{"formula": "α-quartz silicon dioxide", "sg": "P3₂21, #154", "case": "phosphorus-on-silicon substitution paired with a carbon-on-oxygen substitution, overall spin moment 1 μB when the defect charge is +2, 2 μB when it is +1, metastable arrangement when it is +1", "xc": "HISS", "remark": "one charge is never the lowest (negative U); it has rearranged away from the named sites; the pair isn't bound at some charges", "generalized coordinate change ΔQ, charge states +2/+1 [amu^½ Å]": 10.51, "largest shift in atomic position between the relaxed +2 and +1 charge states [Å]": 0.74}
{"formula": "As vacancy near the interface of Al₂O₃ on As-terminated GaAs(001)", "case": "3.6 Å into the GaAs from interface 1, the upper As-terminated (001) face of GaAs against Al2O3, at a site bonded to 4 Ga", "xc": "DFT-HSE06", "remark": "one site in one model; the defect moves or rebonds away from this site; not converged with the cell's size; this method missed its lab check; includes rebonding", "offset ΔQ of the potential energy minima in the configuration coordinate diagram, -1/-3 [amu^½ Å]": 32.2}
{"formula": "wurtzite aluminium nitride", "sg": "P6₃mc, #186", "case": "sulfur-on-nitrogen substitution, M_tot = 0 μ_B at q = +1, M_tot = 1 μ_B at q = 0", "xc": "DFT-r2SCAN", "generalized coordinate change ΔQ, charge states +1/0 [amu^½ Å]": 1.88, "largest shift in atomic position between the relaxed +1 and 0 charge states [Å]": 0.21}
{"formula": "ordered Hf₀.₅Zr₀.₅O₂", "sg": "Pc, #7", "case": "oxygen vacancy paired with a magnesium-on-hafnium substitution, on the O sublattice with 2 Hf and 1 Zr neighbours, average bond length 2.11 Å, total magnetization 1 μB for q = -1 and 0 μB for q = -2, in a metastable structure at q = -2", "xc": "DFT-r2SCAN", "generalized coordinate change ΔQ, charge states -1/-2 [amu^½ Å]": 2.28, "largest shift in atomic position between the relaxed -1 and -2 charge states [Å]": 0.15}
{"formula": "alpha-Al2O3", "sg": "R-3c", "case": "Te on O's site, net spin 1 μB at charge +3 and 0 μB at charge +2, in a metastable form at charge +2", "xc": "HISS", "remark": "one charge is never the lowest (negative U)", "generalized coordinate change ΔQ, charge states +3/+2 [amu^½ Å]": 3.25, "largest shift in atomic position between the relaxed +3 and +2 charge states [Å]": 0.24}
{"formula": "beta-trisilicon tetranitride", "sg": "P6₃/m, #176", "case": "hydrogen interstitial defect paired with a carbon-on-nitrogen substitution, 3-coordinate N site, mean N–Si bond length 1.73 Å, spin-only moments 0 μB (charge +2) and 1 μB (charge +1), charge +1 in a higher-lying local minimum", "xc": "HISS", "remark": "one charge is never the lowest (negative U); the pair isn't bound at some charges", "generalized coordinate change ΔQ, charge states +2/+1 [amu^½ Å]": 3.39, "largest shift in atomic position between the relaxed +2 and +1 charge states [Å]": 0.61}
{"formula": "O_i near the a-La₂O₃/a-SiO₂ interface", "case": "2.0 Å into the amorphous SiO2 from interface 1, bonded to 1 La + 1 O + 1 Si at charge 0, bonded to 2 Si at charge -2", "xc": "DFT-HSE06", "remark": "one site in one model; includes a wider rearrangement of the stack; not converged with the cell's size; this method missed its lab check; includes rebonding", "offset ΔQ of the potential energy minima in the configuration coordinate diagram, 0/-2 [amu^½ Å]": 27.2}
{"formula": "zinc-blende ZnS", "sg": "F-43m", "case": "interstitial H, net spin 0 μB at charge +1 and 1 μB at charge 0", "xc": "DFT-HSE06", "remark": "one charge is never the lowest (negative U)", "generalized coordinate change ΔQ, charge states +1/0 [amu^½ Å]": 7.70, "largest shift in atomic position between the relaxed +1 and 0 charge states [Å]": 2.27}